{"formula": "hafnium oxide HfO₂", "sg": "Pca2₁, orthorhombic", "case": "complex of Sr on the Hf site and Ta on the Hf site, charge -2, spin 1/2, about C1 symmetry, nucleus: Hf with 7 O at 2.04 to 2.24 Å, 3.44 Å from the atom with the most spin", "xc": "r2SCAN on HSE06 geometries", "remark": "hardly checked against measurements for such a metal; the electron may be partly the host's own; the isotropic part lacks core polarization", "A_iso(¹⁷⁷Hf) [MHz]": 15.7, "dipolar ¹⁷⁷Hf hyperfine coupling constant T (A∥ = a_iso + 2T) [MHz]": -0.35}